Simulation summary

* In2CdGeAs4(110) surface in I-4: r2SCAN+rVV10 specific surface energy 0.72 J/m^2